DFT results

Calculations on Sr2PbF6 in #71 with MGGAC yield a hole mass (harmonic mean over directions) of 3.061 m_e.
With vdW-DF-C09, we obtain for a sheet of Hf4PtS10 in C2/m (2 layers) a hole mass (harmonic mean over directions) of 0.446 m_e.
Calculations on MgPbP2 in #122 with r2SCAN+D3(BJ) yield a hole mass (harmonic mean over directions) of 0.225 m_e.
With PBEsol+D3, we obtain for BaTlSb in #186 a hole mass (harmonic mean over directions) of 0.445 m_e.
Calculations on SrCaPd2O6 in #38 with SG4 yield a hole mass (harmonic mean over directions) of 2.194 m_e, a shear modulus (Hill average) of 72.56 GPa, a Young's modulus (Hill average) of 187.5 GPa, a highest zone-centre vibration of the computed cell of 624.2 cm⁻¹, a Poisson's ratio (Hill average) of 0.292 and a longitudinal speed of sound in a polycrystal of 6.290 km/s.
With r²SCAN, we obtain for Hg2Zn3S4Se in #119 a hole mass (harmonic mean over directions) of 0.258 m_e.
Calculations on MgAsTe2Br in C2/m with AM05 yield a hole mass (harmonic mean over directions) of 0.384 m_e.
With rev-vdW-DF2, we obtain for InGaS2 in #8 (remark: doubtful: it relaxed to a cell whose proportions differ from the given one's by over 8%) a hole mass (harmonic mean over directions) of 0.398 m_e.
With PBEsol, we obtain for RbKNaReO4 in I-4 (remark: doubtful) a hole mass (harmonic mean over directions) of 5.883 m_e.
With PBEsol, we obtain for LiAuBr2 in R-3m a hole mass (harmonic mean over directions) of 1.199 m_e.
With rev-vdW-DF2, we obtain for a 2D sheet of Ga2TeS in #164 (N = 2 layers) a hole mass (harmonic mean over directions) of 0.164 m_e.
Calculations on a sheet of InSiS3 in C2/m (2 layers) with r2SCAN+rVV10 yield a hole mass (harmonic mean over directions) of 0.868 m_e.
With vdW-DF3-opt1, we obtain for AlGaP2Te4Se4 in #1 (remark: doubtful: it relaxed to a cell whose proportions differ from the given one's by over 8%) a hole mass (harmonic mean over directions) of 0.292 m_e.
Calculations on AgCdGaTe2Se in #9 with r²SCAN (remark: doubtful) yield a hole mass (harmonic mean over directions) of 0.189 m_e.
With r2SCAN+D3(BJ)-ATM, we obtain for AsS2 in C2 a hole mass (harmonic mean over directions) of 0.641 m_e.
Calculations on RbBaBr3 in #59 with HSE06 (remark: doubtful) yield a hole mass (harmonic mean over directions) of 2.937 m_e.
With rVV10, we obtain for a sheet of BiSeBr in P3m1 (4 layers) a hole mass (harmonic mean over directions) of 1.475 m_e.
Calculations on Nb4Co3IrPb4 in #215 with HSE06 (remark: doubtful) yield a hole mass (harmonic mean over directions) of 0.462 m_e.
Calculations on Ga6As4PSb in #1 with r²SCAN yield a hole mass (harmonic mean over directions) of 0.130 m_e and an energy of mixing from Ga6P5Sb and Ga6As5Sb in the Cm structure of 7.985 meV/atom.
Calculations on NaLiO2 in #194 with r²SCAN yield a hole mass (harmonic mean over directions) of 1.591 m_e.
Calculations on Cs5KH4F2 in #12 with r²SCAN yield a hole mass (harmonic mean over directions) of 1.144 m_e, a shear modulus (Hill average) of 8.37 GPa, a Young's modulus (Hill average) of 20.75 GPa, an energy of mixing from K3H2F and Cs3H2F in the Immm structure of 12.33 meV/atom, a Poisson's ratio (Hill average) of 0.239 and a longitudinal speed of sound in a polycrystal of 2.610 km/s.
Calculations on CsRbInBiI6 in #146 with AM05 yield a hole mass (harmonic mean over directions) of 0.087 m_e.
Calculations on Ra4Mg4Sb3PH4 in #156 with r²SCAN (remark: doubtful) yield a hole mass (harmonic mean over directions) of 0.554 m_e.
With PBEsol, we obtain for Ba2Ga2O5 in #12 (remark: doubtful) a hole mass (harmonic mean over directions) of 1.272 m_e.